Simulation summary

[SevenNet-0 (machine-learned potential)] Mn2Co3Ni3 (space group #99): Voigt–Reuss–Hill shear modulus = 48.39 GPa, E_Hill = 126.0 GPa, elastic modulus C11 = 159.9 GPa, elastic modulus C12 = 95.05 GPa, elastic modulus C13 = 82.37 GPa, elastic modulus C33 = 127.4 GPa